Calculated properties

According to optB86b-vdW on r²SCAN geometries, the Li(Ti) defect in Ti2CN (I41/amd) (ordered phase of the alloy) (remark: not checked against measurements) has a defect formation energy of dissolved Li, chemical potentials fixed by bulk Li and bulk Ti of 3.16 eV.
According to optB86b-vdW on r²SCAN geometries, the Ir(W) defect in tungsten disilicide (I4/mmm) (remark: not checked against measurements; may not be converged with the cell's size) has a defect formation energy of dissolved Ir, chemical potentials fixed by bulk Ir and bulk W of 1.17 eV.
At the r²SCAN+rVV10 level, one H2 molecule in a-Y2Si2O7 (guest in the most stable position of one cell, its centre 2.49 Å from the nearest atom of the empty glass, nearest guest–host pair H–O at 2.18 Å) (remark: not checked against measurements; a learned potential made the glass) shows a solution energy (relative to the free gas, negative if bound) of -0.09 eV and a zero-point energy correction to the solution energy of 0.11 eV.
At the optB86b-vdW on r²SCAN geometries level, the Ga(Si) defect in dinickel silicide (Pnma) (remark: not checked against measurements) shows a defect formation energy of dissolved Ga, chemical potentials fixed by bulk Ga and bulk Si of 0.43 eV.
According to HSE06 on r²SCAN geometries, an extra Ir atom in amorphous LaAlO3 (charge 0, mean over cells' lowest sites) (remark: not checked against measurements; a learned potential made the glass) has an E_sol vs. isolated Ir atom of -3.05 eV.
According to r²SCAN+rVV10 on r²SCAN geometries, Fe_i in amorphous Si3N4 (q = -1, midgap Fermi level, mean over the most stable site in each supercell) (remark: not checked against measurements; a learned potential made the glass; the guest binds to a flaw of the glass in some cells) has a solution energy relative to bulk Fe of 1.81 eV and an E_sol vs. isolated Fe atom of -3.07 eV.
At the PBEsol on r²SCAN geometries level, the Ti(Al) defect in niobium trialuminide (I4/mmm) (most stable of the symmetry-inequivalent sites, chemical-potential limits from the pure elements or the onset of spontaneous vacancies, other compounds neglected) (remark: not checked against measurements) shows a dissolution energy of Ti from bulk Ti (Nb-rich) of -0.05 eV and a dissolution energy of Ti from bulk Ti (Al-rich) of 0.52 eV.
At the DFT-r2SCAN level, B bound to the W vacancy in tungsten mononitride (Pm-3m) (relative to the defect-free crystal, B adjacent to 3 N, B2H6 as B source and H2 as by-product, pure W as reservoir for the removed W) (remark: not checked against measurements) shows a solution energy E_sol excluding zero-point energy of 3.03 eV and a solution energy E_sol including zero-point energy of 2.73 eV.
According to DFT-r2SCAN, P bound to the Si vacancy in molybdenum disilicide (I4/mmm) (P adjacent to 5 Mo and 9 Si, including the cost of creating the Si vacancy, relative to gas-phase P2 and pure silicon) (remark: not checked against measurements; vacancy energies converge slowly with the cell's size in this crystal) has a solution energy E_sol excluding zero-point energy of -0.67 eV and a solution energy E_sol including zero-point energy of -0.64 eV.
At the rev-vdW-DF2 on r²SCAN+rVV10 geometries level, one triplet O2 molecule in a-HfO2 (most stable site in a single supercell, center 2.2 Å from the nearest unperturbed host atom, shortest guest–host distance d(O–O) = 2.45 Å) (remark: not checked against measurements; a learned potential made the glass; the search can miss sites where the gas takes an electron or reacts) shows a solution energy (relative to the free gas, negative if bound) of 1.01 eV.
According to PBEsol on r²SCAN geometries, the Zr(Au) defect in purple gold (Fm-3m) (chemical-potential range limited by precipitation of the pure elements or by vacancies forming spontaneously, without other compounds as competing phases) (remark: not checked against measurements) has a dissolution energy of Zr from bulk Zr (Au-rich) of 3.48 eV and a dissolution energy of Zr from bulk Zr (Al-rich) of 2.12 eV.
According to PBEsol on r²SCAN geometries, the Pt(Al) defect in vanadium aluminum carbide (P63/mmc) (remark: not checked against measurements) has a defect formation energy of dissolved Pt, chemical potentials fixed by bulk Pt and bulk Al of -0.41 eV.